First-principles data

aqueous cleavage of the Si-Si bond of SiH3-SiH3 (a cluster model of silicon) by water (helped by NH3), 3 further explicit waters, etchant at 1 mol/L, associative path | r2SCAN-D4/SMD//B3LYP-D4 (remark: this method missed its lab check) | free energy of the product complex with respect to the isolated reactants at 25 °C -52.3 kJ/mol
Hf–O bond cleavage in the hafnium silicate cluster model Hf(OH)3–OSi(OH)3 by HF with H3O⁺ in aqueous solution, 3 further explicit waters, etchant at 1 mol/L, its parts already together, a path on which the metal first binds the new group | PBE0-D3(BJ)/SMD//B3LYP-D4 (remark: this method missed its lab check; includes the metal's uptake of water; the metal may hold too few waters; forms with a further bridge, which can be much lower, were left out) | free energy of the product complex with respect to the isolated reactants at 25 °C -83.1 kJ/mol
hydrolytic Si–N scission mediated by aqueous NH3 in a Si(NHSiH3)2F-NHSiH3 cluster representing silicon nitride, 3 further explicit waters, etchant at 1 mol/L, associative path | r2SCAN-D4/SMD//B3LYP-D4 (remark: this method missed its lab check) | free energy of the product complex with respect to the isolated reactants at 25 °C -15.7 kJ/mol
H3PO4-aided Si-N hydrolysis step in aqueous etching of hydrogen-rich nitride or polysilazane (cluster model SiH(NH2)2-NHSiH3), 3 further explicit waters, etchant at 1 mol/L, associative path | r2SCAN-D4/SMD//B3LYP-D4 (remark: this method missed its lab check) | free energy of the product complex with respect to the isolated reactants at 25 °C -107.9 kJ/mol